Computed values

DFT-PBEsol run on SiGe in P21/m, arsenic substitutional on germanium (next to 3 Ge and 1 Si), +2% (001) biaxial strain ({110} of the parent cubic lattice), 1 out of 16 replaced finished: substitution energy = 0.52 eV
r²SCAN+rVV10 run on GeSi5N8 in Pm, O substituting for N (site 6 of 8), 1 in 24 (remark: doubtful) finished: substitution energy = 1.43 eV